Within DFT (PBEsol), the neutral titanium vacancy (site 3 of 4) in ZrNbTi₆Si₈ (P2/m) (32-atom supercell, elemental reference states) is found to have a formation energy of 1.8 eV.
Within DFT (PBEsol), the (001) surface of zinc selenide (Pmmn) (slab thickness = 8.0 Å) is found to have a work function Φ of 5.1 eV. As measured, ZnSe (F-43m) has a work function of 4.84 eV.
Within r2SCAN meta-GGA, the neutral ruthenium vacancy in CaRuGa₂ (R-3m) (32-atom host supercell) is found to have an average outward displacement of the defect's nearest neighbors of -0.042 Å and a displacement d_max of the most displaced host atom of 0.075 Å.
Within DFT (PBEsol), the (100) surface of WRhPt (Imm2) (slab thickness = 5.5 Å) is found to have a density of electronic states g(E) within roughly 0.2 eV on either side of the Fermi level of 0.859 states/eV per atom.
Within HSE12s, a 2D form of PdSnS₄ (P2/m) (1L) (remark: doubtful: this k-mesh is coarse for a metal) is found to have an ionization energy of 7.0 eV.
strontium oxide (P4₂/mnm) was studied in r2SCAN meta-GGA (remark: doubtful: two programs disagree under PBEsol), where its formation energy from the elements equals -2.8 eV per atom. In the lab, SrO (NaCl type, Fm-3m) shows a formation enthalpy of -141.1 kcal/mol.
Within HSE06 hybrid DFT, a 2D form of HfSn₄SSe₉ (remark: doubtful) is found to have an ionization energy of 6.4 eV.
Within HSE06 hybrid DFT, hafnium replacing titanium (site 1 of 2) in Ti₂TaNbC₄ (P4mm) (1/8 substitution) (remark: doubtful: it includes the strain energy of another functional's geometry) is found to have a substitution energy of 0.3 eV.
Within SOGGA, vanadium replacing hafnium in hafnon (hafnium silicate) (dopant: V, 25%) is found to have a calculated highest occupied to lowest unoccupied eigenvalue gap of 0.443 eV.
Within HLE16, a neutral magnesium self-interstitial in MgZn₃W₄O₁₆ (P2) (24-atom host supercell) (remark: doubtful: a missing or small moment may come from starting with too little spin, or none) is found to have a calculated largest Eg near the Fermi energy of 3.089 eV and a calculated highest occupied to lowest unoccupied eigenvalue gap of 0.000 eV.
A neutral scandium antisite on the strontium site in SrSc₂In₃ (P4/mmm) (24-atom supercell, elemental reference states) was studied in DFT (PBEsol), where its formation energy equals 0.4 eV.
FeCo₉ (P-6m2) was studied in rVV10 (remark: doubtful: it includes the strain energy of another functional's geometry), where its formation energy from the elements equals 0.0 eV per atom.